{"compound": "V2O5", "space_group": "No. 12", "system": "two-dimensional structure, 2 monolayers", "method": "HSE06+D3", "average nearest-neighbor distance ⟨dNN⟩ [Å]": 1.678, "thickness between the outermost atoms [Å]": 8.764, "mean interlayer spacing ⟨d⟩ [Å]": 4.599}
{"compound": "MgZn2Hg2Se2Te3", "space_group": "P1", "method": "DFT (r2SCAN)", "calculated density [g cm⁻³]": 6.120, "average nearest-neighbor distance ⟨dNN⟩ [Å]": 2.592, "cell parameter a [Å]": 7.577, "b-axis length [Å]": 8.811, "unit-cell parameter c [Å]": 9.786, "mean nearest-neighbour (NN) distance of magnesium for a coordination number of 4 [Å]": 2.745}
{"compound": "Sr8AuP5", "space_group": "No. 82", "system": "substitutional Se on the P site (site 2 of 2), substitution level 1/10", "method": "hybrid DFT (HSE06)", "theoretical largest energy gap near the Fermi level [eV]": 1.109, "theoretical energy gap between occupied and unoccupied states [eV]": 0.185, "total spin moment per cell [Bohr magnetons]": 1, "max. atomic spin moment ms [Bohr magnetons]": 0.054}
{"compound": "In6Ga2N5As3", "space_group": "No. 156", "system": "neutral In vacancy (site 3 of 6), 48-atom host supercell", "method": "DFT (PBEsol)", "mean density of states in a window of roughly ±0.4 eV centred on EF [states/eV per atom]": 0.244}
{"compound": "CsAcS2", "space_group": "No. 166", "system": "(11-20) face, 8.9 Å thick", "method": "HSEsol", "remark": "doubtful: it includes the strain energy of another functional's geometry", "surface energy [J/m²]": 0.6}
{"compound": "V3RuRh4", "space_group": "No. 38", "system": "neutral Ru vacancy, 32-atom host supercell", "method": "DFT (PBEsol)", "mean density of states in a window of roughly ±0.4 eV centred on EF [states/eV per atom]": 1.049, "near-EF spin polarization [%]": 0.83, "total spin moment per cell [Bohr magnetons]": 0.697, "max. atomic spin moment ms [Bohr magnetons]": 0.214}
{"compound": "TaV5C6", "space_group": "C2/m", "system": "neutral C vacancy (site 2 of 2), 36-atom cell", "method": "DFT (r2SCAN)", "mean radial displacement of the defect's first coordination shell (positive outward) [Å]": 0.132, "maximum host-atom displacement [Å]": 0.181}
{"compound": "Co2Al3", "space_group": "No. 139", "method": "DFT (r2SCAN)", "polycrystalline transverse sound velocity [km/s]": 4.107, "Debye temperature from elastic constants [K]": 590.8}
{"compound": "Mo2WAl", "space_group": "No. 123", "method": "DFT (r2SCAN)", "bulk modulus B0 [GPa]": 232}
{"compound": "In2Te3", "space_group": "No. 167", "system": "(10-11) face, 12.2 Å thick", "method": "hybrid DFT (HSE06)", "theoretical energy gap [eV]": 0.9, "measured": "bulk In2Te3 (α, F-43m): band gap 1.1 eV (298 K)"}
{"compound": "HfCoGe", "space_group": "No. 62", "system": "(100) face, 6.4 Å thick", "method": "DFT (PBEsol)", "theoretical energy gap [eV]": 0.0}
{"compound": "In6Ga2TeSe7", "system": "substitutional Hg on the In site (site 3 of 6) in a sheet, substitution level 1/12", "method": "hybrid DFT (HSE06)", "theoretical largest energy gap near the Fermi level [eV]": 1.356, "theoretical energy gap between occupied and unoccupied states [eV]": 0.553, "total spin moment per cell [Bohr magnetons]": 1, "max. atomic spin moment ms [Bohr magnetons]": 0.118}